Simulation summary

Formula & Symmetry & Theory & Result \\
\hline
Ba₅I₂O₁₂ & Pnma & r2SCAN & distance to the next valence band 0.00 eV \\
Ga₉Ru₃La₂ & Cmcm & r2SCAN & states at the Fermi level 0.49 per eV per atom \\
Hg₂BiCsS₄ & I222 & HSE06 & computed band gap 2.07 eV \\
HfPbTl₂Te₄ & C2/c & r2SCAN+rVV10 & computed least direct gap 0.97 eV; computed band gap with spin-orbit coupling 0.26 eV \\